Q: What does PBEsol + harmonic transition-state theory on rescaled r2SCAN geometries and vibrations give for interstitial F diffusion in MoN [Pnma, No. 62] (in the fastest direction, along [010], under 1 bar each of HF and H2, as if the solution stayed dilute and no compound formed) (remark: not checked against measurements; the defect's cell may have distorted, which slightly raises its energy; the small cell strains the saddle, raising its energy)?
A: The log₁₀ of the permeability Φ (atoms m⁻¹ s⁻¹) at 100 °C is -75.2, the log₁₀ of the permeability Φ (atoms m⁻¹ s⁻¹) at 400 °C is -34.1 and the log₁₀ of the permeability Φ (atoms m⁻¹ s⁻¹) at 800 °C is -14.9.

Q: What does r2SCAN on r2SCAN+rVV10 geometries give for the reaction Al-O + HCl → Al-Cl + H-O of one molecule with one Al-O bond in amorphous Al₂SiO₅ network (at one 1.81 Å bond picked as typical, with the attacked Al bonded to 4 O, and the leaving O to 1 Si and 2 Al at angles of 112° and 122° to the bond) (remark: not checked against measurements; a learned potential made the glass; other bonds change too; the search is unsure in glasses with a metal)?
A: The pre-reactive complex energy relative to the separated reactants (free molecule and empty glass) is 0.18 eV.

Task: estimate the r2SCAN+rVV10 result for one NH3 molecule in 7 at.% F-doped silica glass (SiOF) modeled as Si₃₆F₈O₆₈ (at one cell's bottleneck, in a ring of 10 Si and 10 O atoms, centred 2.28 Å from the nearest atom of the undisturbed glass, closest contact H to O 2.07 Å) (remark: the glass is a bond-switching model).
Answer: jump distance 3.2 Å, largest net host-atom displacement for the hop across the barrier 0.3 Å, barrier height of that single hop above the higher of its two minima, at coarser numerical settings 0.22 eV and energy barrier for that single jump from its lower-energy side at coarser settings 0.53 eV

Task: estimate the DD-RSH-CAM result for a Pb dopant on a Ga site (Pb_{Ga}) in Al₇GaN₈ [Cm, No. 8] (an ordered alloy) (remark: a charge may not be stable; this method missed its lab check on levels).
Answer: ZPL energy for hole capture by the 0 charge state 4.12 eV, relaxation energy for hole capture in charge state 0 0.87 eV, average phonon energy for hole capture in charge state 0 76 meV, lower bound to the Huang-Rhys S factor for hole capture at a centre in charge state 0 11.5, classical NMP hole-capture barrier (initial charge state 0) 3.03 eV and luminescence band maximum for radiative capture of a hole by the defect with charge 0 3.25 eV

Task: estimate the RPBE//rev-vdW-DF2 result for the reaction Si(CH3)3* → Si(CH3)2* + CH3* on Pt(111).
Answer: activation barrier relative to the adsorbed reactant 0.60 eV

Task: estimate the RPBE result for F diffusion along the Σ9 (221)[11̄0] symmetric tilt grain boundary in bcc W (remark: the same calculation in r2SCAN missed its lab check; may depend on the cell's width).
Answer: F_W–V_W pair migration barrier along [11̄0] 1.26 eV, F_W–V_W pair migration barrier along [114̄] 1.99 eV, interstitial F Em ∥ [11̄0] 1.40 eV and interstitial F Em ∥ [114̄] 1.55 eV

Task: estimate the DFT-r2SCAN result for a Ga atom (bonded to 4 O at 1.81 to 1.91 Å) in amorphous In-Ga-Zn-O (In:Ga:Zn = 3:2:1) (defect-free, quenched sample 3) (remark: such values missed their lab check; a learned potential made the glass).
Answer: C_Q(⁷¹Ga) 21.8 MHz and asymmetry parameter η of the electric field gradient tensor 0.10

Task: estimate the RPBE//rev-vdW-DF2 result for the surface step MoBr₄* + SiI₃* → MoBr₃* + SiBrI₃* at MoSi₂(110) in its tetragonal phase with mixed Mo/Si termination (remark: this method puts whole depositions too far uphill).
Answer: ΔE_rxn (species adsorbed separately) 0.90 eV

Q: What does PBEsol ΔSCF on r2SCAN geometries give for interstitial O paired with a Sc dopant on a Si site (Oᵢ–Sc_{Si}) in 4H-SiC (4H polytype, charge -1, on the Si site with 4 C at 1.88 to 1.89 Å and the C site with 4 Si at 1.89 Å, atom: C with 1 O at 1.41 Å, 2 Si at 1.79 Å and 1 Sc at 2.16 Å, 1.4 Å from the defect) (remark: such values missed their lab check)?
A: The C 1s binding energy shift with respect to the corresponding site in the pristine bulk is -0.16 eV and the C 1s core-level binding energy shift relative to the average over C sites in the perfect crystal is -0.13 eV.

Task: estimate the HSE06 on r2SCAN geometries result for an O atom (of a hydroxyl; neighbours Ga at 2.03 Å (which has 6 O), Zn at 2.12 Å (5 O), In at 2.20 Å (6 O); H at 1.008 Å; 1.01 Å from the defect) at interstitial H (charge -1; as a hydroxyl; nearest metals Zn at 2.3 Å, Zn at 2.4 Å, In at 2.6 Å, Ga at 2.6 Å and Ga at 2.7 Å) in amorphous In-Ga-Zn-O (In:Ga:Zn = 2:3:1) (remark: such values missed their lab check; a learned potential made the glass; metals trap two of the electrons, and in HSE06 such forms are almost never as stable as charge +1; includes a lasting rearrangement of the glass).
Answer: ¹⁷O C_Q -3.54 MHz and asymmetry parameter η of the electric field gradient tensor 0.51

Task: estimate the HSE06 on r2SCAN geometries result for the 90 O atoms in amorphous In-Ga-Zn-O (In:Ga:Zn = 2:1:3) (defect-free, quenched sample 5) (remark: such values missed their lab check; a learned potential made the glass).
Answer: site-averaged absolute value of C_Q for ¹⁷O (all O sites) 3.33 MHz, average absolute nuclear quadrupole coupling constant (C_Q) of ¹⁷O for the 31 sites with 3-fold metal coordination 4.79 MHz and average absolute nuclear quadrupole coupling constant (C_Q) of ¹⁷O for the 58 sites with 4-fold metal coordination 2.58 MHz

Q: What does ωB97M-V without VV10//ωB97X-D3(BJ) give for gaseous NbCl5(py) (name: pentachloro(pyridine)niobium) (remark: not checked against measurements)?
A: The orientationally averaged static electronic polarizability is 27.6 Å3.

Q: What does DFT-r2SCAN give for an O atom (bonded to 2 In and 2 Ga; 3.48 Å from the defect) at an O vacancy holding one H (charge -1; as H on metal; the missing O was bonded to 2 In and 2 Ga; nearest metals In at 1.6 Å, In at 2.0 Å, Ga at 2.2 Å, Ga at 3.0 Å and Ga at 3.3 Å) in amorphous oxide of In and Ga in the atomic ratio 2:1 (remark: such values missed their lab check; a learned potential made the glass; it may ionize in a larger cell; metals trap two of the electrons, and in HSE06 such forms are almost never as stable as charge +1; includes a lasting rearrangement of the glass)?
A: The ¹⁷O C_Q is -2.81 MHz and the asymmetry parameter η of the electric field gradient tensor is 0.42.

Q: What does LAK ΔSCF on r2SCAN geometries give for a hydroxyl's O at interstitial H (charge -1; with two electrons trapped on metals) in amorphous InGaZnO4 (cooled at 3 K/ps) (remark: a learned potential made the glass; some sites may ionize in a larger cell; some sites aren't minima in HSE06; most sites include a lasting rearrangement of the glass; most sites are probably less stable than at charge +1)?
A: The 1σ spread of the O 1s core-level binding-energy shift over 33 sites is 0.56 eV.

Task: estimate the ωB97M-V/SMD//B3LYP-D4 result for TS2 for Ti–O bond cleavage of Ti(OSiH₃)₂(OH)–OSiH₃ by HF in water, a cluster model of titanium silicate (3 further explicit waters, etchant at 1 mol/L, a path on which the metal first binds the new group; at this point: H transfer).
Answer: Ti-O WBO (bond to leaving group) 0.42, net atomic charge of the titanium centre from intrinsic atomic orbitals 1.56 e and IAO charge q(O) of the leaving atom -0.92 e

Q: What does HSE06 ΔSCF on r2SCAN geometries give for an O atom (neighbours Ga at 1.81 Å (which has 4 O), In at 2.07 Å (4 O), In at 2.42 Å (6 O); 2.03 Å from the defect) at an O vacancy (charge +2; the missing O was bonded to 1 In and 2 Ga; nearest metals Ga at 2.0 Å, In at 2.4 Å, Ga at 3.0 Å, Ga at 3.1 Å and Ga at 3.2 Å) in amorphous In-Ga-Zn oxide (In:Ga:Zn = 1:2:1) (remark: not checked against measurements; a learned potential made the glass; without the cell's charged background, about 0.2 eV higher per unit of positive charge)?
A: The O 1s chemical shift in binding energy, referenced to the average of all O sites in the defect-free film is -0.30 eV.

Q: What does HSE06 ΔSCF on r2SCAN geometries give for an O atom (neighbours Ga at 1.81 Å (which has 4 O), Zn at 1.89 Å (4 O), Zn at 1.95 Å (4 O); 2.65 Å from the defect) at interstitial H (charge -1; as H on metal; nearest metals Zn at 1.6 Å, Zn at 1.7 Å, Ga at 2.8 Å, Ga at 3.3 Å and Zn at 3.4 Å) in amorphous oxide of Ga and Zn in the atomic ratio 1:1 (remark: not checked against measurements; a learned potential made the glass; usually not the lowest form at this charge; includes a lasting rearrangement of the glass; without the cell's charged background, about 0.2 eV higher per unit of positive charge)?
A: The O 1s chemical shift in binding energy, referenced to the average of all O sites in the defect-free film is -0.37 eV.

Task: estimate the PBEsol ΔSCF on r2SCAN+rVV10 geometries result for an O atom (in C12H10Co2O6; bonded to C, and to Al of the surface; O-C 1.28 Å, O-surface Al 1.88 Å; one of 3 alike) of reacted dicobalt hexacarbonyl tert-butylacetylene (rearranged) on bare AlN (101̄0) substrate (coverage 0.59 per nm²) (remark: not checked against measurements; other products may be lower).
Answer: core-level O 1s binding-energy shift (relative to O bonded to C in gaseous CCTBA) -2.49 eV

Task: estimate the DFT-HSE06 result for a Ti dopant on a Zr site (Ti_{Zr}) in monoclinic ZrO₂ [P2₁/c, No. 14] (net spin 1 μB at charge +1 and 0 μB at charge 0) (remark: the same atoms are lower as another defect).
Answer: mass-weighted atomic displacement between the relaxed +1 and 0 charge states 2.62 amu^½ Å and max. atomic displacement, +1/0 0.24 Å

Q: What does r2SCAN molecular dynamics give for one impact of a neutral 25 eV H atom on β-Si₃N₄(0001), bare and reconstructed (incident along the normal, aimed at a point 0.1 Å from the highest Si atom, on a line that passes 0.10 Å from Si 0.6 Å below the top and 1.66 Å from N at the top, slab at 0 K, depths below the host's highest atom, negative above it) (remark: the pseudopotentials make the closest collision's repulsion too low; one trajectory, not a mean)?
A: The projectile nearest-neighbour distance after 0.1 fs is 2.97 Å, the projectile nearest-neighbour distance after 1 fs is 2.44 Å, the projectile nearest-neighbour distance after 1.9 fs is 1.81 Å, the projectile nearest-neighbour distance after 2.9 fs is 1.19 Å, the projectile nearest-neighbour distance after 4 fs is 0.69 Å and the projectile nearest-neighbour distance after 4.6 fs is 0.83 Å.

Q: What does dielectric-dependent r2SCAN hybrid on r2SCAN geometries give for Si on B's site at the B core of the 30° Shockley partial in BAs [F4̄3m, No. 216] (Burgers vector 1/6⟨112⟩, line along ⟨110⟩, glide plane (111), core structure: glide set, with its core atoms paired along the line, one defect per 13.5 Å of line) (remark: the same calculation in r2SCAN missed its lab check in Si; includes the potential of a charged line, which depends on the cell)?
A: The defect–dislocation binding energy for q = +1, positive for attraction is 0.99 eV.

Q: What does r2SCAN-D4//ωB97X-D3(BJ) give for the gas-phase dissociative electron attachment e⁻ + ScCl2(NMe2) → ScCl2⁻ + NMe2 (remark: not checked against measurements)?
A: The thermochemical threshold at 0 K is 2.38 eV.

Task: estimate the rev-vdW-DF2//r2SCAN+rVV10 result for the etch step (*O)Si(OH)3 + H2O(g) + H2O(g) → *OH + H2O(g) + Si(OH)4(g) (H2O breaking the last Si-O back bond, with a second H2O as the proton's relay; once the site has reacted with 2 H2O) on amorphous SiO2 with 1.4 free OH per nm² (at the Si that starts bonded to O at 1.62, O at 1.62, O at 1.63 and O at 1.64 Å, whose 1.64 Å bond breaks, 1.45 nm² cell) (remark: r2SCAN+rVV10 missed its lab check on barriers; a higher saddle may lie on the way; one patch of a glass that a learned potential made; one site of one small amorphous model; the surface is metastable, as it has a lower form).
Answer: E_act (adsorbed reactants → TS) 1.07 eV, ΔETS vs. isolated reactants -0.12 eV, E(TS) − E(adsorbed products) 0.66 eV and ΔE_overall (maximum of later-state minus earlier-state energy, incl. desorption) 2.06 eV

Task: estimate the DFT-HSE06 result for a Si vacancy near the interface between SiO₂ and relaxed Si₀.₇₅Ge₀.₂₅(001) (3.8 Å into the Si0.75Ge0.25 from interface 1, at a site bonded to 1 Ge + 3 Si) (remark: one site in one model; includes a wider rearrangement of the stack; the carrier is trapped on other atoms nearby; its rebonding leaves an atom further out short of a bond; the defect moves or rebonds away from this site; not converged with the cell's size; this method missed its lab check).
Answer: effective correlation energy U_eff at charge state -1 -0.18 eV

Task: estimate the HSE06 at r2SCAN's lattice result for an Y dopant on a La site paired with an Al dopant on a La site (Y_{La}–Al_{La}) in A-La₂O₃ (charge 0, C1 but nearly Cs symmetry, local vibrational mode: the 2nd highest of 4, mostly of atoms other than the defect's Al) (remark: its lab check passed, but had no case like this).
Answer: harmonic wavenumber 685 cm-1

Q: What does DFT-HSE06 give for a missing arsenic atom near the interface of Al₀.₂₅Ga₀.₇₅As coherently grown on GaAs(001) (5.0 Å into the Al0.25Ga0.75As from interface 1, at a site bonded to 1 Al + 3 Ga) (remark: one site in one model; shallow levels aren't counted; the defect moves or rebonds away from this site; includes a wider rearrangement of the stack)?
A: The stable charge state at the VBM of GaAs is 1 e and the stable charge state at the CBM of GaAs is -3 e.

Task: estimate the HSE06 on r2SCAN+rVV10 geometries result for a bilayer of GaSe-type GaInS2 (S-Ga-In-S from the bottom) on SnS2 in AbC BaaB stacking (sites lettered from the bottom, anions in capitals, strained to a common lattice) (remark: not checked against measurements).
Answer: valence band maximum with respect to the top-side vacuum level, at 0.28 of the Γ→K distance -7.124 eV, layer-projected weight of the valence band maximum (VBM) on layer 1 from the bottom 7 %, layer-projected weight of the valence band maximum (VBM) on layer 2 from the bottom 93 %, EC(M) − E_vac,top -5.471 eV, share of the CBM partial charge density in layer 1 from the bottom 99 % and share of the CBM partial charge density in layer 2 from the bottom 1 %

Task: estimate the RPBE//rev-vdW-DF2 result for N* adlayer on Al/Cu-terminated θ-CuAl₂(101) (1.41 nm² cell) (remark: not checked against measurements; the surface itself rearranges).
Answer: average formation energy per adsorbate at a coverage of 0.7 nm⁻², relative to gas-phase N₂ -0.67 eV, average formation energy per adsorbate at a coverage of 4.3 nm⁻², relative to gas-phase N₂ -0.50 eV and average formation energy per adsorbate at a coverage of 6.4 nm⁻², relative to gas-phase N₂ -0.50 eV

Q: What does r2SCAN+rVV10 give for a free-standing (010) film of 6 cation layers cut from polar orthorhombic (Pmn21) HfO2 (indexed on a 3.4 × 5.1 × 3.8 Å cell, with 2 H2O taken up on each face per 26 Å² cell) (remark: not checked against measurements)?
A: The bulk-normalized polar displacement at the slab center (component along the bulk polarization) is 100 %, the absolute in-plane polar displacement of the cations with respect to the anions at mid-film is 0.313 Å and the magnitude of the out-of-plane cation–anion polar displacement at the film center is 0.000 Å.

Task: estimate the PBEsol on HSE06 geometries result for interstitial H paired with a Ti dopant on a Hf site (Hᵢ–Ti_{Hf}) in ZrHfO₄ [Pc, No. 7] (polar orthorhombic phase, Hf and Zr in alternate (001) planes, charge 0, spin 1/2, about C1 symmetry, nucleus: O with 1 Ti at 2.08 Å, 2 Zr at 2.13 to 2.24 Å and 1 Hf at 2.21 Å, 2.08 Å from the atom with the most spin).
Answer: isotropic part of the ¹⁷O hyperfine tensor 3.23 MHz, anisotropic ¹⁷O hyperfine coupling constant b (A∥ = a + 2b) -2.46 MHz, quadrupolar coupling constant χ of oxygen-17 -0.76 MHz and Voronoi atomic spin population ρ 0.020 electrons

Q: What does HSE06 on r2SCAN geometries give for an O atom (bonded to 4 In at 2.14 to 2.21 Å) in amorphous In-Ga-Zn-O (In:Ga:Zn = 5:1:3) (defect-free, quenched sample 5) (remark: such values missed their lab check; a learned potential made the glass)?
A: The ¹⁷O C_Q is 2.54 MHz.

Task: estimate the DFT-r2SCAN result for an In atom (with a share of the trapped electrons; neighbours O at 2.13, 2.23, 2.25 and 2.53 Å; nearest metal In at 2.96 Å; 1.79 Å from the defect) at an O vacancy (charge 0; the missing O was bonded to 4 In; nearest metals In at 1.8 Å, In at 2.1 Å, In at 2.2 Å, In at 2.8 Å and In at 3.5 Å) in amorphous In-Ga-Zn-O (In:Ga:Zn = 4:1:1) (remark: a learned potential made the glass; includes a lasting rearrangement of the glass).
Answer: increase in s-electron count within the atomic sphere relative to the same atom without the defect 0.15